{"formula": "orthorhombic PdNb3Ti4", "sg": "Pmmm", "case": "neutral Pd antisite on the Nb site (Pd_Nb) (site 1 of 2), 32-atom cell, from the pure elements", "xc": "hybrid DFT (HSE06)", "remark": "doubtful: it includes the strain energy of another functional's geometry", "formation energy [eV]": -1.90}
{"formula": "BaPdP", "sg": "I41md", "case": "(110) surface, 12.4 Å film", "xc": "DFT (PBEsol)", "density of states within about 0.2 eV of the Fermi level [states/eV per atom]": 0.535}